ordered Hf₀.₅Ti₀.₅Ru in Fm3̄m, no. 225, ε_biax = -1.2% in the (001) plane
functional: DFT (PBEsol)
density of states within about 0.2 eV of the Fermi energy: 0.222 states/eV per atom
mean Fermi velocity ⟨v_F⟩: 4.617 10⁵ m/s
strain energy per atom: 6.428 meV/atom
average in-plane normal stress (+ tensile, − compressive): -5.596 GPa

SrMgLa₂ in Pmm2, no. 25, lattice parameters set to CaMgLa₂ values
functional: MS0
density of states within about 0.2 eV of the Fermi energy: 1.009 states/eV per atom
mean Fermi velocity ⟨v_F⟩: 2.979 10⁵ m/s

Nb2C in P42/mnm
functional: HSE06 hybrid DFT
density of states within about 0.2 eV of the Fermi energy: 0.399 states/eV per atom

TiNbGe in Pmmn, on the lattice of TiMoGe
functional: DFT (PBEsol)
density of states within about 0.2 eV of the Fermi energy: 0.736 states/eV per atom
isotropically averaged Drude plasma energy: 3.938 eV
orientationally averaged ρλ figure of merit: 12.34 10⁻¹⁶ Ω m²

AgAl₇ in Cmmm, no. 65, lattice parameters set to CuAl₇ values
functional: HSE06 hybrid DFT
density of states within about 0.2 eV of the Fermi energy: 0.279 states/eV per atom

Fe3PbSb2 in P-6m2
functional: DFT (PBEsol)
density of states within about 0.2 eV of the Fermi energy: 0.905 states/eV per atom
degree of spin polarisation around E_F: -39.50 %
polycrystalline shear modulus in the Voigt-Reuss-Hill approximation: 45.23 GPa
Hill Young's modulus E_H: 116.2 GPa
C11: 162.2 GPa
C12: 78.46 GPa

Ba₄GeP in P4/mmm, no. 123, +3.6% [110]/[001] shear strain
functional: OFR2
density of states within about 0.2 eV of the Fermi energy: 0.670 states/eV per atom
strain energy per atom: 0.472 meV/atom
stress in shear: 0.246 GPa

TaNb3CN in Cm, on the lattice of TaMo3CN
functional: HSEsol+SOC
density of states within about 0.2 eV of the Fermi energy: 0.462 states/eV per atom

Nb₂TaMo in C2/m, no. 12
functional: DFT-LDA
density of states within about 0.2 eV of the Fermi energy: 1.071 states/eV per atom
mean Fermi velocity ⟨v_F⟩: 5.616 10⁵ m/s

Ti3N2 in R3m
functional: r2SCAN+rVV10
density of states within about 0.2 eV of the Fermi energy: 0.631 states/eV per atom

MgTi₅ in P6̄m2, no. 187, 15 GPa
functional: HSE06 hybrid DFT
density of states within about 0.2 eV of the Fermi energy: 0.483 states/eV per atom

C54 TiSi₂ in Fddd, no. 70, -2.4% strain applied along the [100] axis
functional: HSE06 hybrid DFT
density of states within about 0.2 eV of the Fermi energy: 0.291 states/eV per atom
strain energy per atom: 7.998 meV/atom
longitudinal stress in uniaxial tension (+) or compression (−): -8.087 GPa

Y2Ga in I4/mmm
functional: DFT-LDA
density of states within about 0.2 eV of the Fermi energy: 0.867 states/eV per atom
mean Fermi velocity ⟨v_F⟩: 2.680 10⁵ m/s

LuPd2Ag in P4/mmm
functional: TM
density of states within about 0.2 eV of the Fermi energy: 0.447 states/eV per atom
mean Fermi velocity ⟨v_F⟩: 2.729 10⁵ m/s

Ti₂ZnPb in P4/mmm, no. 123
functional: r2SCAN meta-GGA
density of states within about 0.2 eV of the Fermi energy: 0.696 states/eV per atom
mean Fermi velocity ⟨v_F⟩: 3.933 10⁵ m/s

ZnTl₂ in I4/mcm, no. 140, lattice parameters set to ZnIn₂ values
functional: DFT-LDA
density of states within about 0.2 eV of the Fermi energy: 0.353 states/eV per atom

CaPtN in P4₂/mmc, no. 131
functional: r2SCAN meta-GGA
density of states within about 0.2 eV of the Fermi energy: 0.285 states/eV per atom

RhPb₂ in I4/mcm, no. 140
functional: MS-B86bl
density of states within about 0.2 eV of the Fermi energy: 0.497 states/eV per atom

CaZn₃Ge in P4mm, no. 99
functional: DFT (PBEsol)
density of states within about 0.2 eV of the Fermi energy: 0.251 states/eV per atom
polycrystalline shear modulus in the Voigt-Reuss-Hill approximation: 48.33 GPa
Hill Young's modulus E_H: 117.0 GPa
C11: 139.6 GPa
C12: 16.28 GPa
C13: 38.94 GPa

HfZrC2 in Pmmn
functional: r2SCAN+SOC
density of states within about 0.2 eV of the Fermi energy: 0.122 states/eV per atom

Cu₇P in Fm3̄m, no. 225
functional: BLYP
density of states within about 0.2 eV of the Fermi energy: 0.295 states/eV per atom

Cu₅As in Cmmm, no. 65, lattice parameters set to Fe₅As values
functional: DFT (PBEsol)
density of states within about 0.2 eV of the Fermi energy: 0.277 states/eV per atom

CdSnZn₂Te₄ in C2/m, no. 12, ε_biax = +3% in the (010) plane
functional: r2SCAN meta-GGA
density of states within about 0.2 eV of the Fermi energy: 0.149 states/eV per atom
strain energy per atom: 13.00 meV/atom
average in-plane normal stress (+ tensile, − compressive): 2.514 GPa

TaMo₂ in Cmcm, no. 63
functional: DFT (PBEsol)
density of states within about 0.2 eV of the Fermi energy: 0.506 states/eV per atom
polycrystalline shear modulus in the Voigt-Reuss-Hill approximation: 109.6 GPa
Hill Young's modulus E_H: 287.9 GPa
isotropically averaged Drude plasma energy: 7.380 eV
orientationally averaged ρλ figure of merit: 7.503 10⁻¹⁶ Ω m²
isotropic Poisson ratio (VRH): 0.314

W₃TiC₄ in Pmm2, no. 25
functional: DFT (PBEsol)
density of states within about 0.2 eV of the Fermi energy: 0.583 states/eV per atom

Nb₃Au in Cmmm, no. 65
functional: HSE06 hybrid DFT
density of states within about 0.2 eV of the Fermi energy: 0.610 states/eV per atom
mean Fermi velocity ⟨v_F⟩: 4.993 10⁵ m/s

MgLaScCd in F4̄3m, no. 216
functional: DFT-LDA
density of states within about 0.2 eV of the Fermi energy: 1.176 states/eV per atom
mean Fermi velocity ⟨v_F⟩: 2.653 10⁵ m/s

Mg₄LaY in F4̄3m, no. 216, ε_biax = -3% in the (110) plane
functional: r2SCAN meta-GGA
density of states within about 0.2 eV of the Fermi energy: 0.881 states/eV per atom
strain energy per atom: 12.89 meV/atom
average in-plane normal stress (+ tensile, − compressive): -2.632 GPa

AgCu₈ in I4/mmm, no. 139
functional: DFT (PBEsol)
density of states within about 0.2 eV of the Fermi energy: 0.304 states/eV per atom
polycrystalline shear modulus in the Voigt-Reuss-Hill approximation: 53.98 GPa
Hill Young's modulus E_H: 145.7 GPa
C11: 252.1 GPa
C12: 91.31 GPa
C13: 141.0 GPa

CsBiN in C2/m, no. 12, ε_biax = -1% in the (010) plane
functional: DFT (PBEsol)
density of states within about 0.2 eV of the Fermi energy: 0.513 states/eV per atom
strain energy per atom: 0.386 meV/atom
average in-plane normal stress (+ tensile, − compressive): -0.205 GPa

Sr₄Pt in P2/m, no. 10
functional: AM05+U
density of states within about 0.2 eV of the Fermi energy: 0.673 states/eV per atom

HfZr2 in P6/mmm, -1.5% biaxial strain in the (0001) plane, other dimensions held
functional: TM
density of states within about 0.2 eV of the Fermi energy: 0.715 states/eV per atom
mean Fermi velocity ⟨v_F⟩: 3.927 10⁵ m/s
strain energy per atom: 8.859 meV/atom
average in-plane normal stress (+ tensile, − compressive): -4.270 GPa